* hydrogen-terminated silicon (100) (2×1, one hydrogen per dimer atom) compared to amorphous SiO₂ with 4.1 OH groups per square nanometer, initial uptake of MoCl5 with no inhibitor, p_precursor = 10 Pa: transition-state theory on r2SCAN+rVV10 (no better than guessing on published processes) (remark: this method missed its lab check on sticking probabilities; first steps on ideal surfaces, not a film's selectivity; one patch of a glass that a learned potential made; the slab has a lower form; this approach missed its lab check on selectivity; uptake on SiO2 may be too low) log10 of the uptake rate on hydrogen-terminated silicon relative to SiO₂ at 250 °C -3.8, log10 of the uptake rate on hydrogen-terminated silicon relative to SiO₂ at 400 °C -2.9, log10 of the uptake rate on hydrogen-terminated silicon relative to SiO₂ at 550 °C -2.3